Computed values

RhBaSO6 in No. 149, shear strain of +0.75% between the [0001] and [11-20] directions by HSE06 => highest spin moment of any atom 0.643 μ_B
O in P42/mnm, at 4 GPa by HSE06+D3 => highest spin moment of any atom 0.830 μ_B, median energy of optical transitions 17.38 eV
Na2IrF6 in P-31m, at 15 GPa by HSE06 => highest spin moment of any atom 0.779 μ_B
Ga3Pu in No. 221 by HSE06 (remark: doubtful: the result may have an error that comes from the set-up or the analysis) => highest spin moment of any atom 5.230 μ_B